| Formula | System | Theory | Remark | d(Mo–H) [Å] | Minimum Mo–Mo bond length [Å] | Upper end of the Mo–Mo bond-length range [Å] | Mo(surface)-C(adsorbate) bond distance [Å] | Mo(surface)-Ru(adsorbate) bond distance [Å] |
|---|---|---|---|---|---|---|---|---|
| bare Mo(110) slab | surface Mo atom (bonded to H and 10 Mo, and to C and Ru of the adsorbate; 0.1 Å above the adsorbate-free surface's top heavy atom) beside intact adsorbed (benzene)(1,3-cyclohexadiene)ruthenium, surface coverage 0.89 nm⁻² | r2SCAN+rVV10 | partly dissociated, with a bond stretched by over 18% | 2.09 | 2.70 | 3.17 | 2.46 | 3.00 |